First-principles data

| compound | case | method | remark | E_onset(with defect) − E_onset(without defect) for the same atom's O K-edge absorption [eV] | E_centroid(with defect) − E_centroid(without defect) for the same atom's O K-edge absorption [eV] |
|---|---|---|---|---|---|
| amorphous indium gallium zinc oxide with an atomic ratio of In:Ga:Zn = 2:1:1 | O atom (of a hydroxyl; neighbours In at 2.13 Å (which has 4 O), In at 2.39 Å (6 O), In at 2.57 Å (6 O); H at 0.968 Å; 0.97 Å from the defect) at interstitial H (charge +1; as a hydroxyl; nearest metals In at 2.6 Å, In at 2.8 Å, In at 2.8 Å, In at 3.0 Å and Ga at 3.1 Å) | r2SCAN with half a core hole | such values missed their lab check; a learned potential made the glass | 2.24 | 1.17 |